formula, functional, remark, result
P6/mmm YCu5(11-21) on Fm-3m HfN(100), r²SCAN+rVV10, -, interfacial work of separation 2.59 J/m²; shortest interatomic distance across the interface 2.13 Å; work function of YCu5 minus that of HfN 1.79 eV
cubic Mo3Ga (110) on top of rhombohedral LiPb (01-12), r²SCAN+rVV10, -, interfacial work of separation 2.55 J/m²; shortest interatomic distance across the interface 2.75 Å; work function of Mo3Ga minus that of LiPb 0.155 eV
tetragonal lead titanate (100) on top of rhombohedral NaTmS2 (10-14), r²SCAN+rVV10, -, interfacial work of separation 1.71 J/m²; shortest interatomic distance across the interface 2.38 Å; interfacial dipole energy -0.505 eV
fcc cobalt (100) on top of L12 HfIr3 (100), r²SCAN+rVV10, -, interfacial work of separation 4.74 J/m²; shortest interatomic distance across the interface 2.34 Å; work function of Co minus that of HfIr3 -0.667 eV
"hexagonal SrPd5 (10-10) on top of fcc gold (110), coincidence cell 4", r²SCAN+rVV10, -, interfacial work of separation 2.92 J/m²; shortest interatomic distance across the interface 2.62 Å; work function of SrPd5 minus that of Au 0.288 eV
L21 Co2FeAl (100) on top of tetragonal SmSF (001), r²SCAN+rVV10, this method failed a lab check: work of separation, interfacial work of separation 2.53 J/m²
P42/mnm MgF2(100) on I-42d AgGaTe2(110), r²SCAN+rVV10, -, interfacial work of separation 0.301 J/m²; shortest interatomic distance across the interface 2.18 Å; interfacial dipole energy 0.321 eV
rhombohedral Bi4Se3 (0001) on top of tetragonal tin dioxide (101), r²SCAN+rVV10, this method failed a lab check: work of separation, interfacial work of separation 0.655 J/m²
"orthorhombic Si2CN4 (100) on top of rhombohedral germanium telluride (11-20), coincidence cell 2", r²SCAN+rVV10, -, interfacial work of separation 0.663 J/m²; shortest interatomic distance across the interface 1.92 Å; interfacial dipole energy 0.820 eV
"cubic Pd13Te3 (100) on top of cubic TiW (100) [bcc (100)], coincidence cell 2", r²SCAN+rVV10, -, interfacial work of separation 5.18 J/m²; shortest interatomic distance across the interface 2.58 Å; work function of Pd13Te3 minus that of TiW 0.888 eV
tetragonal tin (100) on top of rhombohedral copper aluminum oxide (11-20), r²SCAN+rVV10, this method failed a lab check: work of separation, interfacial work of separation 0.740 J/m²
I4/mmm Pt2Si(100) on P63mc ZnS(10-10), r²SCAN+rVV10, this method failed a lab check: work of separation, interfacial work of separation 1.24 J/m²
cubic carbon (100) on top of orthorhombic iron diphosphide (101), r²SCAN+rVV10, -, interfacial work of separation 4.79 J/m²; shortest interatomic distance across the interface 1.82 Å
"titanium disilicide (010) (Cmcm) on top of orthorhombic hafnium disilicide (001), coincidence cell 4", r²SCAN+rVV10, -, interfacial work of separation 2.89 J/m²; shortest interatomic distance across the interface 2.46 Å; work function of TiSi2 minus that of HfSi2 -0.779 eV
orthorhombic Fe3Al2Si4 (010) on top of hexagonal ruthenium (0001), r²SCAN+rVV10, -, interfacial work of separation 4.25 J/m²; shortest interatomic distance across the interface 2.33 Å; work function of Fe3Al2Si4 minus that of Ru -0.0965 eV
cubic YMg (110) on top of cubic ScPdSb (110), r²SCAN+rVV10, this method failed a lab check: work of separation, interfacial work of separation 2.14 J/m²